DFT results

Within r2SCAN meta-GGA, MnRh2S4 in I41/amd is found to have a largest spin moment on one atom of 4.182 μB.
Within DFT-LDA, Ge substituting for Si in HfWSi in Pnma (1 in 8) (remark: doubtful: it includes the strain energy of another functional's geometry) is found to have a substitution energy of 0.61 eV.
Within vdW-DF3-opt2, Ga2Au2CaSr in P-3m1, No. 164 is found to have a density of states within about 0.2 eV of the Fermi level of 0.571 states/eV per atom.
The (100) surface of CaRh2Si2 in I4/mmm (4.0 Å film) was studied in SevenNet-0 (machine-learned potential), where its surface energy equals 1.38 J/m2.